DFT results

According to DFT (PBEsol), BaSrZrMnO6 in Pmmm, no. 47 (remark: not the ground state) has a magnetic moment of 0.30 μB/atom.
At the r2SCAN meta-GGA level, Fe3CoNi2(010) surface in C2/m, no. 12 (slab thickness = 5.4 Å) shows a magnetic moment of 2.07 μB/atom.
At the DFT (PBEsol) level, FeCoNi(010) surface in Imm2, no. 44 (slab thickness = 7.0 Å) shows a magnetic moment of 1.70 μB/atom.
According to DFT (PBE), MnZn(110) surface in Pm-3m, no. 221 (slab thickness = 6.2 Å) has a magnetic moment of 1.65 μB/atom.
According to DFT (PBE), CuCdHfSnO6 in R3, no. 146 (remark: doubtful: a missing or small moment may come from starting with too little spin, or none) has a magnetic moment of 0.00 μB/atom.
According to DFT (PBE), χ-WCo3(0001) surface (slab thickness = 8.2 Å) has a magnetic moment of 0.33 μB/atom.
According to DFT (PBEsol), L10 NiFe(101) surface (slab thickness = 8.2 Å) has a magnetic moment of 1.70 μB/atom.
At the DFT (PBE) level, CoCu2 in I4/mmm, no. 139 shows a magnetic moment of 0.54 μB/atom.
According to DFT (PBEsol), TiVO4(100) surface in P-421m, no. 113 (slab thickness = 9.1 Å) has a magnetic moment of 0.17 μB/atom.
According to SCAN, FeGa3(001) surface in P42/mnm, no. 136 (slab thickness = 9.7 Å) (remark: doubtful: the cells may be in different spin or electronic states, so their differences needn't come from the stated change) has a magnetic moment of 0.43 μB/atom.
According to optB86b-vdW, a nanosheet of AlVSe4 in P2/m, no. 10 (1-layer) has a magnetic moment of 0.02 μB/atom.
At the DFT-LDA level, FeCu3 in P4/mmm, no. 123 shows a magnetic moment of 0.64 μB/atom.